Computed values

1. Cu2O(100) surface bearing 5.6 bridging OH groups per nm², representing the native oxide of copper, (cyclopentadienyl)trimethoxohafnium adsorbed, 1.43 nm² cell: r²SCAN+rVV10 (remark: not checked against measurements) molecular adsorption energy (negative if bound) -1.38 eV
2. aqueous-phase complexation reaction TaO(OH)3(H2O)2 + C2F3O2⁻ + H⁺ ⇌ Ta(C2F3O2)(OH)4(H2O) + H2O, ligand, in any protonation state: trifluoroacetate: LC-ωPBE-D3(BJ)/SMD//B3LYP-D4 with no outer waters and a literature proton hydration energy (remark: not checked against measurements, and ωB97M-V/SMD's mean absolute error on binding constants is 8.1 log units) log10 of the equilibrium constant at 25 °C 7.6
3. bare anatase TiO2(101), reaction Ti(hfac)3* + Hhfac(g) → Ti(hfac)4* + H* (on O) at a top Ti atom (originally bonded to 5 O), 1.55 nm² cell: ωB97M-V//r²SCAN+rVV10 (remark: not checked against measurements; a state may be metastable; crowded by its periodic images) reaction energy of the ligand's uptake -0.33 eV
4. product complex of the gas-phase ligand exchange MoO2(acac)2 + AlH3 → MoH(O)2(acac) + AlH2(acac), singlet; acac: acetylacetonate: ωB97X-V Mo-O distance (bond that the reaction breaks) 3.83 Å, Mo-O Mayer bond order (bond that the reaction breaks) 0.00, Al-H distance (bond that the reaction breaks) 3.15 Å, Al-H Mayer bond order (bond that the reaction breaks) 0.00, Mo-H distance (bond that the reaction forms) 1.69 Å, Mo-H Mayer bond order (bond that the reaction forms) 0.95
5. ZnEt2 adsorbed on bare Ta(110), coverage 0.81 per nm², intact: rev-vdW-DF2 (remark: the same calculation in r2SCAN+rVV10 missed its lab check; at best metastable, as a reacted form is lower in r2SCAN+rVV10) adsorption energy (negative if bound) -1.60 eV
6. SiH3CH3 adsorbed at the Ru/Si-terminated (110) face of CsCl-type RuSi: RPBE//rev-vdW-DF2 (remark: the same calculation in rev-vdW-DF2 missed its lab check on binding energies) harmonic free energy of adsorption at 10 Pa (200 °C) 0.31 eV, harmonic free energy of adsorption at 10 Pa (300 °C) 0.55 eV, harmonic free energy of adsorption at 10 Pa (400 °C) 0.80 eV
7. amorphous Ta2O5 with 4.7 OH per 100 Å² of surface, reaction Ru(tmm)(CO)3 → Ru(tmm)(CO)2* + CO (Ru(tmm)(CO)3 = tricarbonyl(trimethylenemethane)ruthenium) at a full inhibitor layer of acetylacetone (enol) (bound by Hacac + OH* → C5H7O2* + H2O; 3.1 per nm²), less one molecule per cell,, 1.27 nm² cell, gas at 10 Pa: transition-state theory on HSE06-D3(BJ)//r²SCAN+rVV10 (remark: not checked against measurements; an unconfirmed saddle; one patch of a glass that a learned potential made; the slab has a lower form; with estimated vibrations) Arrhenius activation energy of the reaction from the adsorbed state (250 °C) 1.65 eV, log10 of the rate constant of the reaction from the adsorbed state in s⁻¹ (250 °C) -1.7, log10 of the reverse rate constant in s⁻¹ (250 °C) 10.6, log10 of the reaction probability per collision (250 °C) -11.2
8. reaction (Cp)* → cyclo[CCHCHCHCH]* + H* on Si-terminated MnP-type RhSi(011) (axes b < a < c): rev-vdW-DF2 (remark: not checked against measurements) reaction energy (each species adsorbed separately) 0.29 eV
9. amorphous In-Ga-Zn oxide (In:Ga:Zn = 10:1:1), In atom (bonded to 6 O at 2.03 to 2.64 Å), defect-free, quenched sample 3: HSE06 on r²SCAN geometries (remark: such values missed their lab check, which had only other elements; a learned potential made the glass) quadrupole coupling C_Q of ¹¹⁵In -288 MHz
10. non-crystalline In–Ga–Zn oxide with [In]:[Ga]:[Zn] = 1:2:1, O atom (neighbours Ga at 1.90 Å (which has 3 O), Ga at 1.91 Å (5 O), Zn at 2.09 Å (5 O), In at 2.28 Å (6 O); 2.95 Å from the defect) at an O vacancy (charge +1; the missing O was bonded to 2 Ga and 1 Zn; nearest metals Ga at 1.7 Å, Zn at 2.0 Å, Ga at 2.6 Å, Zn at 3.4 Å and Ga at 3.5 Å): HSE06 on r²SCAN geometries (remark: not checked against measurements; a learned potential made the glass; this form is never the stable one in HSE06) isotropic ¹⁷O hyperfine coupling -39.0 MHz, principal ¹⁷O hyperfine value (smallest in size) -31.4 MHz, principal ¹⁷O hyperfine value (middle in size) -31.5 MHz, principal ¹⁷O hyperfine value (largest in size) -54.3 MHz
11. H2O adsorbed on bare tetragonal W2N(001), of the β-Mo2N type, coverage 0.68 per nm², intact: r²SCAN+rVV10 (remark: the surface is metastable, as it has a lower form) shortest bond from adsorbate O to surface W 2.24 Å, largest change in O-H bond length on adsorption 0.010 Å
12. o-ZrO2 (Pca2₁, polar), (001) film at -1% biaxial strain, lowest unconstrained path found for polarization reversal in 32 formula units: GGA-PBEsol (remark: not checked against measurements) switching barrier 28.5 meV per formula unit